First-principles data

[r2SCAN on HSE06 geometries] anatase TiO2 (I41/amd), Ni on Ti's site, charge -1, spin 1/2, about D2d symmetry, nucleus: O with 2 Ti at 1.86 to 1.93 Å and 1 Ni at 1.98 Å, 1.98 Å from the atom with the most spin, mean of 4 alike (remark: in a test radical the isotropic part was over 25% off the all-electron value): Fermi contact hyperfine coupling a_iso of ¹⁷O = -44.2 MHz, anisotropic part b of the ¹⁷O hyperfine interaction (A∥ = a_iso + 2b) = -5.97 MHz
[PW6B95-D3(BJ)//ωB97X-D3(BJ)] protonolysis reaction Ti(NH₂)₂Br₂(g) + NH₃(g) → Ti(NH₂)₃Br(g) + HBr(g) (remark: the same calculation in ωB97M-V missed its lab check on activation energies; the saddle lies below the separated products): Δ‡H at 298 K (singlet PES, referenced to separated reactants) = 55.4 kJ mol⁻¹
[ωB97M-V/SMD//B3LYP-D4] aqueous-phase reaction HF + Si(OH)₃(OC(O)(CH₃)) → CH₃COOH + SiF(OH)₃, 1 molar in pure water, molecules treated as undissociated, explicit solvent omitted (remark: checked against only a few measurements; the continuum hydrates HF too weakly): ΔG of reaction (25 °C) = -57.5 kJ mol⁻¹, electronic reaction energy = -50.1 kJ mol⁻¹
[LDA on PBEsol geometries] Cu (Fm3̄m), randomly placed Ir atoms on Cu sites, 12.0 for every 100 atomic sites of the perfect crystal: density of states at the Fermi level = 0.42 states/(eV atom)
[HISS] •Si≡Si3 defect near the HfO₂/Si(001) interface, 0.6 Å into the Si from interface 1, the upper (001) face of Si against HfO2, total charge +1, reaction: Si-H → bare Si + H in a nearby bond (remark: one path at one site in one model; the same calculation in HSE06 missed its lab check): relative energy of the transition state, referenced to the neutral passivated site and a Si VBM hole = 2.15 eV, E_final (ref. neutral passivated site + h⁺ at the Si VBM) = 1.02 eV
[DD-PBE0 on HSE06 geometries] zinc blende Si₀.₅Ge₀.₅, Zn atom occupying a Si lattice site, an ordered alloy, charge 0, spin 1, about C3v symmetry, nucleus: Si with 4 Ge at 2.40 to 2.41 Å, 2.4 Å from the atom with the most spin, mean of 6 alike (remark: probably depends on the cell's size; the isotropic part lacks core polarization): isotropic HFCC of ²⁹Si = -1.12 MHz, ²⁹Si anisotropic hyperfine parameter b (with A∥ = a + 2b) = -1.82 MHz
[RPBE//r2SCAN+rVV10] α-cristobalite SiO2(101) with 4.9 single silanols per nm², reaction O-H* + SiMe(OMe)3 + MeNH2 → O-SiMe(OMe)2* + MeOH + MeNH2 (first ligand exchange), 1.63 nm² cell (remark: r2SCAN+rVV10 missed its lab check on barriers): energy barrier relative to the adsorbed reactants = 1.21 eV, ΔETS (vs. separated reactants) = 0.72 eV, activation barrier for the reverse reaction, starting from the adsorbed products = 0.65 eV, overall energy barrier including desorption (largest rise from any state to a subsequent one) = 1.21 eV
[r2SCAN+rVV10] initially bare α-MoO₃(010) with 0.8 × 10¹⁴ O atoms/cm² each replaced by 2 Cl, in-plane supercell area: 1.29 nm2 (remark: a rebuilt layer, which a real surface needn't reach; the slab may be too thin): shift of the vacuum level from the unmodified surface, relative to the potential deep in the slab = -0.20 eV
[ωB97M-V//ωB97X-D3(BJ)] gas-phase protolysis Hf(N(CH3)2)4 + CH3CH(CH3)OH → Hf(CH3CH(CH3)O)(N(CH3)2)3 + HN(CH3)2: Eckart transmission coefficient for the highest-energy transition state at 100 °C = 1, Eckart transmission coefficient for the highest-energy transition state at 200 °C = 1, Eckart transmission coefficient for the highest-energy transition state at 300 °C = 1, Eckart transmission coefficient for the highest-energy transition state at 400 °C = 1
[r2SCAN+rVV10] ferroelectric orthorhombic (Pca2_1) HfO₂(001) sandwiched between short-circuited Co-terminated CoSi₂(001) electrodes, 8 cation planes thick, fluorite-type CoSi2 strained to fit the film, abrupt single-domain model, polarization counted from cubic fluorite, polarized from bottom to top, with one O moved from the film's outermost layer into the electrode at the bottom interface, one per 52 Å², neutral cell, planes counted from the interface that the polarization points away from (remark: not checked against measurements; the electrode is strained by up to 5.6%): average Bader charge of the cations in cation plane 1 = 2.51 e, average Bader charge of the cations in cation plane 2 = 2.65 e, average Bader charge of the cations in cation plane 3 = 2.66 e, average Bader charge of the cations in cation plane 4 = 2.66 e, average Bader charge of the cations in cation plane 5 = 2.66 e, average Bader charge of the cations in cation plane 6 = 2.66 e
[HSE06 on r2SCAN geometries] amorphous indium-gallium oxide (1:5 In:Ga), Ga atom (bonded to 4 O; 3.45 Å from the defect) at interstitial H (charge -1; as H on metal; nearest metals In at 1.8 Å, In at 2.0 Å, Ga at 2.8 Å, Ga at 2.8 Å and In at 3.2 Å) (remark: such values missed their lab check; a learned potential made the glass; usually not the lowest form at this charge; includes a lasting rearrangement of the glass; the sign means little, as η is near 1): gallium-71 quadrupolar coupling C_Q = 18.8 MHz
[r2SCAN+rVV10] unpassivated Ni(111) surface, reaction TiCl4 → TiCl3* + Cl* (dissociative adsorption), 0.83 nm² simulation cell (remark: not checked against measurements): E_ads before reaction (negative = bound) = -2.69 eV, reaction energy ΔE, separated reactants → product = -2.55 eV, ΔE_rxn from the separated reactants to the product, at the most favourable site found = -2.75 eV
[LAK on r2SCAN geometries] amorphous In-Ga oxide (In:Ga = 1:2), O atom (bonded to 2 In and 2 Ga; 2.64 Å from the defect) at an O vacancy (charge +2; the missing O was bonded to 3 Ga; nearest metals Ga at 1.8 Å, Ga at 2.1 Å, Ga at 2.8 Å, In at 3.1 Å and Ga at 3.5 Å) (remark: such values missed their lab check; a learned potential made the glass): C_Q(¹⁷O) = 2.14 MHz
[PBEsol on HSE06 geometries] wurtzite AlN, Hf atom occupying an Al lattice site adjacent to an Al vacancy defect, charge +1, spin 3/2, about Cs symmetry, nucleus: Al with 4 N at 1.87 to 1.88 Å, 1.88 Å from the atom with the most spin, mean of 2 alike (remark: the ground state is unsure): quadrupole coupling constant CQ(²⁷Al) = 2.83 MHz, local spin population from Voronoi analysis = 0.002 electrons
[DFT (r2SCAN)] wurtzite BeO (P63mc), B on Be's site next to B on Be's site, charge -2, C1 symmetry: minimum B-O bond distance at the defect site = 1.393 Å, 2nd shortest B–O bond length at the defect = 1.435 Å, net μ_spin = 0 μ_B
[hybrid DFT (HSE06)] ordered In₀.₂₅Al₀.₇₅As (P4̄3m), Cl atom occupying an As lattice site, atomically ordered alloy: maximum stable charge state = 2 e, lower limit of the stable charge states = 0.00 e
[DFT (r2SCAN)] amorphous oxide with a metal composition of In:Ga:Zn = 10:1:1, O atom (bonded to 3 In and 1 Ga; 2.88 Å from the defect) at an O vacancy (charge 0; the missing O was bonded to 3 In and 1 Ga; nearest metals Ga at 1.5 Å, In at 2.2 Å, In at 2.2 Å, In at 2.8 Å and In at 3.6 Å) (remark: such values missed their lab check; a learned potential made the glass; the structure isn't a minimum in HSE06; includes a lasting rearrangement of the glass): C_Q(¹⁷O) = -2.38 MHz, η (EFG) = 0.26
[DFT (r2SCAN)] Ti₂N (P4₂/mnm), anti-rutile-type structure, in tension along [100], other stresses relaxed: length of the most stretched Ti–N bond at 27.5% tensile strain = 2.572 Å, length of the most stretched Ti–N bond at 30% tensile strain = 2.625 Å, length of the most stretched Ti–N bond at 32.5% tensile strain = 2.679 Å, length of the most stretched Ti–N bond at 35% tensile strain = 2.730 Å, length of the most stretched Ti–N bond at 37.5% tensile strain = 2.777 Å
[rev-vdW-DF2//r2SCAN+rVV10] initially bare Ag(111), after adsorbing 6.9 O per nm², removal of one surface atom as Ag(g), 0.86 nm² cell (remark: not checked against measurements; a rebuilt layer, which a real surface needn't reach; an upper bound): minimum removal energy over the sites sampled, any ligands coming from the surface = 2.91 eV
[PBEsol on HSE06 geometries] m-ZrO₂, F atom occupying an O lattice site adjacent to a Ga atom occupying a Zr lattice site, charge +1, spin 1/2, on the O site with 3 Zr at a mean 2.09 Å, about C1 symmetry, nucleus: O with 3 Zr at 2.04 to 2.19 Å, 2.8 Å from the atom with the most spin (remark: a lower, rearranged state exists; the sign means little, as η is near 1): electric quadrupole interaction constant eQV_zz/h of O-17 = 0.88 MHz
[PBEsol + Kubo-Greenwood] NiAl (Pm3̄m), randomly placed Pt atoms on Ni sites, mean over directions with stationary atoms, defect-to-lattice-site ratio 25.0:100, or 50% of the nickel positions (remark: spin-orbit coupling, which is left out, would probably raise it): residual electrical resistivity = 11.9 μΩ·cm, ρ_res/c (c = defect concentration) = 0.48 μΩ cm per % of sites
[LC-ωPBE-D3(BJ)/SMD//B3LYP-D4] silicon nitride wet-etch step in which aqueous HF with H₃PO₄ breaks the Si-N bond of the model cluster Si(NH₂)₃-N(SiH₃)₂, associative reaction path, 1 M etchant as a preformed complex, 3 added explicit waters (remark: this method missed its lab check; no saddle was found, so a constrained structure stands in for it): Gibbs energy of the fifth transition state relative to the separated reactants (Si-O forms, 25 °C) = -52.2 kJ/mol
[DD-PBE0 on HSE06 geometries] alpha-Al2O3 (R-3c), interstitial Ta, charge +1, spin 1, about S6 symmetry, nucleus: Al with 6 O at 1.83 to 1.98 Å, 3.69 Å from the atom with the most spin, mean of 6 alike (remark: the isotropic part lacks core polarization): ²⁷Al Fermi contact coupling A_iso = 6.54 MHz, ²⁷Al anisotropic hyperfine constant b (A∥ = a + 2b) = 0.60 MHz
[harmonic transition-state theory on RPBE//rev-vdW-DF2] the reaction Al(C2H5)Cl2* → AlCl2* + C2H5* on Al/Cu-terminated θ-CuAl2(101): log10 kf(200 °C) in s⁻¹ = 3.7, log10 kf(300 °C) in s⁻¹ = 5.3, log10 kf(400 °C) in s⁻¹ = 6.4, log10 of the backward rate constant in site⁻¹ s⁻¹ at 300 °C and unit coverages = 5.7, log₁₀ of the surface reaction probability per collision from the gas phase at 300 °C = -7.8